At the PET-MAD-S 1.6 (machine-learned potential) level, Be4Cd2S3Se3 (P3m1) shows a Voigt–Reuss–Hill shear modulus of 36.13 GPa, a Young's modulus (Voigt–Reuss–Hill average) of 92.39 GPa, an elastic stiffness coefficient c11 of 112.3 GPa, an elastic stiffness coefficient c12 of 44.14 GPa, an elastic stiffness coefficient c13 of 37.97 GPa and an elastic stiffness coefficient c33 of 169.3 GPa.
At the DFT-LDA level, Ga2S2Se (Imm2) shows a heat of formation of -0.7 eV/atom.